| crystal | space group | theory | remark | result |
|---|---|---|---|---|
| orthorhombic AgNi₂CoF₈ | Cmmm | r²SCAN+U | - | pressure coefficient of the band gap dE_g/dP 7.0 meV/GPa; calculated volumetric deformation potential of the energy gap -0.79 eV; calculated derivative of the smallest direct gap with respect to ln V -0.79 eV; logarithmic volume derivative of the magnetic moment 0.07; bulk modulus (K) 114 GPa |
| BaSr2CrF8 | P-1 | r²SCAN+U | - | pressure coefficient of the band gap dE_g/dP -69.0 meV/GPa; calculated volumetric deformation potential of the energy gap 3.40 eV; calculated derivative of the smallest direct gap with respect to ln V 3.32 eV; logarithmic volume derivative of the magnetic moment 0.03; bulk modulus (K) 49.2 GPa |
| KSmSe2 | R-3m | r²SCAN+rVV10 | 4f levels left out | pressure coefficient of the band gap dE_g/dP -53.5 meV/GPa; calculated volumetric deformation potential of the energy gap 2.15 eV; calculated derivative of the smallest direct gap with respect to ln V 2.06 eV; bulk modulus (K) 40.1 GPa |
| Sr3Y2Ge3O12 | Ia-3d | r2SCAN | - | pressure coefficient of the band gap dE_g/dP 38.7 meV/GPa; calculated volumetric deformation potential of the energy gap -4.38 eV; calculated derivative of the smallest direct gap with respect to ln V -4.38 eV; bulk modulus (K) 113 GPa |
| C14H11N3S2 | P-1 | r²SCAN+rVV10 | - | pressure coefficient of the band gap dE_g/dP -73.8 meV/GPa; calculated volumetric deformation potential of the energy gap 1.03 eV; calculated derivative of the smallest direct gap with respect to ln V 0.87 eV; bulk modulus (K) 13.9 GPa |
| triclinic C₅H₁₃KN₂O₉P₂ | P1̄ | r²SCAN+rVV10 | - | pressure coefficient of the band gap dE_g/dP 43.2 meV/GPa; calculated volumetric deformation potential of the energy gap -1.11 eV; calculated derivative of the smallest direct gap with respect to ln V -1.07 eV; bulk modulus (K) 25.8 GPa |
| La2(HPO3)3·2H2O | P-1 | r2SCAN | - | pressure coefficient of the band gap dE_g/dP 101 meV/GPa; calculated volumetric deformation potential of the energy gap -4.20 eV; calculated derivative of the smallest direct gap with respect to ln V -4.34 eV; bulk modulus (K) 41.6 GPa |
| rhombohedral Tl₃ZrF₇ | R3m | r2SCAN | - | pressure coefficient of the band gap dE_g/dP -63.3 meV/GPa; calculated volumetric deformation potential of the energy gap 2.00 eV; calculated derivative of the smallest direct gap with respect to ln V 0.98 eV; bulk modulus (K) 31.6 GPa |
| monoclinic BaMo₂O₂(P₂O₇)₂ | P2₁/c | r²SCAN+U | - | pressure coefficient of the band gap dE_g/dP 16.2 meV/GPa; calculated volumetric deformation potential of the energy gap -1.00 eV; calculated derivative of the smallest direct gap with respect to ln V -0.95 eV; logarithmic volume derivative of the magnetic moment 0.10; bulk modulus (K) 61.5 GPa |
| monoclinic Bi₂NiScO₆ | Pc | r²SCAN+U | - | pressure coefficient of the band gap dE_g/dP -11.3 meV/GPa; calculated volumetric deformation potential of the energy gap 1.58 eV; calculated derivative of the smallest direct gap with respect to ln V 1.42 eV; logarithmic volume derivative of the magnetic moment 0.86; bulk modulus (K) 140 GPa |
| beta-K2SO4-type cesium selenate | - | r2SCAN | - | pressure coefficient of the band gap dE_g/dP 121 meV/GPa; calculated volumetric deformation potential of the energy gap -2.96 eV; calculated derivative of the smallest direct gap with respect to ln V -3.14 eV; bulk modulus (K) 24.5 GPa |
| Sr4BiO(PO4)3 | P21/m | r2SCAN | - | pressure coefficient of the band gap dE_g/dP 31.0 meV/GPa; calculated volumetric deformation potential of the energy gap -2.49 eV; calculated derivative of the smallest direct gap with respect to ln V -2.25 eV; bulk modulus (K) 80.1 GPa |
| orthorhombic Cs₂MnV₂O₆Cl₂ | Cmm2 | r²SCAN+U | - | pressure coefficient of the band gap dE_g/dP -83.0 meV/GPa; calculated volumetric deformation potential of the energy gap 1.24 eV; calculated derivative of the smallest direct gap with respect to ln V 1.20 eV; logarithmic volume derivative of the magnetic moment 0.11; bulk modulus (K) 14.9 GPa |
| monoclinic AgMg₂InS₄ | Cm | r2SCAN | - | pressure coefficient of the band gap dE_g/dP 43.1 meV/GPa; calculated volumetric deformation potential of the energy gap -2.38 eV; calculated derivative of the smallest direct gap with respect to ln V -2.42 eV; bulk modulus (K) 55.1 GPa |
| Cu2MnGeSe4 | Pmn21 | r2SCAN | - | pressure coefficient of the band gap dE_g/dP 51.1 meV/GPa; calculated volumetric deformation potential of the energy gap -3.25 eV; calculated derivative of the smallest direct gap with respect to ln V -3.25 eV; logarithmic volume derivative of the magnetic moment 0.10; bulk modulus (K) 63.7 GPa |
| rhombohedral Ga₃VO₇ | R3m | r2SCAN | - | pressure coefficient of the band gap dE_g/dP 7.2 meV/GPa; calculated volumetric deformation potential of the energy gap -1.10 eV; calculated derivative of the smallest direct gap with respect to ln V -1.18 eV; bulk modulus (K) 152 GPa |
| MnGe2Te2F2 | P-4m2 | r2SCAN | - | pressure coefficient of the band gap dE_g/dP -5.1 meV/GPa; calculated volumetric deformation potential of the energy gap 0.29 eV; logarithmic volume derivative of the magnetic moment 0.22; bulk modulus (K) 56.7 GPa |
| orthorhombic SeOF₂ (seleninyl fluoride) | Pca2₁ | r²SCAN+rVV10 | - | pressure coefficient of the band gap dE_g/dP -167 meV/GPa; calculated volumetric deformation potential of the energy gap 2.61 eV; calculated derivative of the smallest direct gap with respect to ln V 2.61 eV; bulk modulus (K) 15.6 GPa |
| rhombohedral Ba₇CaIr₂O₁₂ | R32 | r2SCAN | - | pressure coefficient of the band gap dE_g/dP -9.8 meV/GPa; calculated volumetric deformation potential of the energy gap 0.94 eV; calculated derivative of the smallest direct gap with respect to ln V 0.94 eV; logarithmic volume derivative of the magnetic moment 0.09; bulk modulus (K) 95.6 GPa |
| devitrite (Na₂Ca₃Si₆O₁₆) | - | r2SCAN | - | pressure coefficient of the band gap dE_g/dP 24.1 meV/GPa; calculated volumetric deformation potential of the energy gap -1.71 eV; calculated derivative of the smallest direct gap with respect to ln V -2.67 eV; bulk modulus (K) 71.1 GPa |
| tetragonal SrAl₂Te₄ | P4/nbm | r²SCAN+rVV10 | - | pressure coefficient of the band gap dE_g/dP -19.5 meV/GPa; calculated volumetric deformation potential of the energy gap 0.55 eV; calculated derivative of the smallest direct gap with respect to ln V 1.39 eV; bulk modulus (K) 28.2 GPa |
| triclinic C₁₁H₁₂FIN₄O₃ | P1 | r²SCAN+rVV10 | - | pressure coefficient of the band gap dE_g/dP -124 meV/GPa; calculated volumetric deformation potential of the energy gap 1.54 eV; calculated derivative of the smallest direct gap with respect to ln V 1.38 eV; bulk modulus (K) 12.4 GPa |
| triclinic Gd₃(BO₃)S₃ | P1̄ | r2SCAN | - | pressure coefficient of the band gap dE_g/dP -18.8 meV/GPa; calculated volumetric deformation potential of the energy gap 1.83 eV; calculated derivative of the smallest direct gap with respect to ln V 1.76 eV; logarithmic volume derivative of the magnetic moment 0.01; bulk modulus (K) 97.5 GPa |
| monoclinic GeIrS | P2₁/c | r2SCAN | - | pressure coefficient of the band gap dE_g/dP 1.7 meV/GPa; calculated volumetric deformation potential of the energy gap -0.26 eV; calculated derivative of the smallest direct gap with respect to ln V -2.52 eV; bulk modulus (K) 156 GPa |
| orthorhombic CsNdCdTe₃ | Cmcm | r²SCAN+rVV10 | 4f levels left out | pressure coefficient of the band gap dE_g/dP -112 meV/GPa; calculated volumetric deformation potential of the energy gap 2.16 eV; calculated derivative of the smallest direct gap with respect to ln V 1.00 eV; bulk modulus (K) 19.4 GPa |
| KNaAl2O(AsO4)2 | Pnma | r2SCAN | - | pressure coefficient of the band gap dE_g/dP 49.5 meV/GPa; calculated volumetric deformation potential of the energy gap -3.21 eV; calculated derivative of the smallest direct gap with respect to ln V -3.21 eV; bulk modulus (K) 64.9 GPa |
| Bi3MnO7 | Pm | r²SCAN+U | - | pressure coefficient of the band gap dE_g/dP 0.3 meV/GPa; calculated volumetric deformation potential of the energy gap -0.03 eV; calculated derivative of the smallest direct gap with respect to ln V 0.41 eV; logarithmic volume derivative of the magnetic moment 0.34; bulk modulus (K) 90.5 GPa |
| FePTe | P21/c | r2SCAN | - | pressure coefficient of the band gap dE_g/dP 15.2 meV/GPa; calculated volumetric deformation potential of the energy gap -1.96 eV; calculated derivative of the smallest direct gap with respect to ln V -1.43 eV; bulk modulus (K) 129 GPa |
| Bi17W3O34 | P1 | r²SCAN+U | - | pressure coefficient of the band gap dE_g/dP -26.6 meV/GPa; calculated volumetric deformation potential of the energy gap 1.31 eV; calculated derivative of the smallest direct gap with respect to ln V 1.24 eV; bulk modulus (K) 49.3 GPa |
| monoclinic Ni₃Ti₂Te₃O₁₆ | Cm | r²SCAN+U | - | pressure coefficient of the band gap dE_g/dP -20.2 meV/GPa; calculated volumetric deformation potential of the energy gap 1.74 eV; calculated derivative of the smallest direct gap with respect to ln V 1.75 eV; logarithmic volume derivative of the magnetic moment -0.01; bulk modulus (K) 86.3 GPa |
| MgAgAs-type ErPdSb | - | r2SCAN | 4f levels left out | pressure coefficient of the band gap dE_g/dP 2.7 meV/GPa; calculated volumetric deformation potential of the energy gap -0.27 eV; calculated derivative of the smallest direct gap with respect to ln V -2.87 eV; bulk modulus (K) 100 GPa |
| triclinic C₂₂H₁₆CoN₁₄S₂ | P1̄ | r²SCAN+rVV10 | - | pressure coefficient of the band gap dE_g/dP -26.0 meV/GPa; calculated volumetric deformation potential of the energy gap 0.38 eV; calculated derivative of the smallest direct gap with respect to ln V 0.37 eV; logarithmic volume derivative of the magnetic moment -0.01; bulk modulus (K) 14.7 GPa |